{"formula": "BiCaCr2O8(101) surface", "sg": "I-4m2, #119", "case": "top layer O, then CrO and 2 O", "xc": "DFT (r2SCAN)", "E_vac − E_F [eV]": 6.05}
{"formula": "zinc-blende BeSe", "sg": "F-43m, #216", "case": "v(Se)", "xc": "DD-RSH-CAM", "trap level E_t − E_v (+2/+1) [eV]": 2.17, "trap depth E_c − E_t (+2/+1) [eV]": 1.79, "trap level E_t − E_v (+1/0) [eV]": 2.35, "trap depth E_c − E_t (+1/0) [eV]": 1.61}
{"formula": "SrGe2O5", "sg": "C2/c", "case": "(110) surface, ending in O over Sr, from the bulk band edges", "xc": "hybrid DFT (HSE06)", "EA [eV]": 4.24}
{"formula": "CY2 electride", "xc": "r²SCAN+rVV10", "net spin moment [μB/atom]": 0.10}
{"formula": "MoRu3(10-11) surface", "sg": "P6_3/mmc, #194", "case": "top layer 2 Ru, then MoRu", "xc": "DFT (r2SCAN)", "outward shift δz of outer Ru atoms with respect to mid-slab [Å]": -0.14}
{"formula": "Ho2Si4CN6", "sg": "P21/c", "case": "N vacancy, site 4e at 0.26 0.53 0.78", "xc": "hybrid DFT (HSE06)", "remark": "further charges may be stable; 4f levels left out", "trap level E_t − E_v (+3/+1) [eV]": 1.03, "trap depth E_c − E_t (+3/+1) [eV]": 3.39, "trap level E_t − E_v (+1/-1) [eV]": 3.50, "trap depth E_c − E_t (+1/-1) [eV]": 0.92}
{"formula": "O2Pr2Se(10-10) surface", "sg": "P-3m1, #164", "case": "top layer half a layer of Se, then PrO, from the bulk band edges", "xc": "DFT (r2SCAN)", "remark": "4f levels left out", "EA [eV]": 3.13}
{"formula": "1T-S2Ti", "case": "v(Ti)^{0}, Ti-rich conditions", "xc": "r²SCAN+rVV10", "ΔE_f [eV]": 6.51}